compound & case & theory & remark & overall reaction energy, normalised to the number of atoms removed [eV] \\
\hline
(11-20) face of alpha-AlF$_{3}$ & reaction Al* + 3 F* + 3 Zn(C2H5)2(g) → Al vacancy + Al(C2H5)3(g) + 3 ZnF(C2H5)(g) at a top Al atom (originally bonded to 5 F), in-plane supercell area: 1.39 nm2 & RPBE//r2SCAN+rVV10 & r2SCAN+rVV10 missed its lab check on which materials etch & 4.38 \\
amorphous ZrF$_{4}$ (a-ZrF$_{4}$) & reaction Zr* + 4 F* + Si(CH3)3(OCH3)(g) → Zr vacancy + ZrF3(OCH3)(g) + SiF(CH3)3(g) at a top Zr atom (originally bonded to 6 F), in-plane supercell area: 1.39 nm2 & ωB97M-V//r2SCAN+rVV10 & r2SCAN+rVV10 missed its lab check on which materials etch; one site of one small amorphous model & 2.81 \\
fluorinated monoclinic ZrO$_{2}$(-111) surface at a F coverage of 18.0 nm⁻² & reaction Zr* + 4 F* + 2 HCOOH(g) → Zr vacancy + ZrF2(HCOO)2(g) + 2 HF(g) at a top Zr atom (originally bonded to 6 F; already out on the surface, 6.4 Å from its lattice site), 1.33 nm² cell of a rebuilt version of the surface & HSE06-D3(BJ)//r2SCAN+rVV10 & r2SCAN+rVV10 missed its lab check on which materials etch; the surface has many rebuilt forms, and lower ones may exist; the surface is metastable, as it has a lower form & 2.89 \\